Formula  Symmetry  System  Theory  Remark  Surface energy [J/m²]
Al4GaAsSb4  R3m  (11-20) surface plane, 6.4 Å film  HSE06  doubtful: it includes the strain energy of another functional's geometry  0.6
MgSc2MnO6  R-3  (11-20) surface, 5.3 Å film  r²SCAN+rVV10  doubtful: it includes the strain energy of another functional's geometry  1.6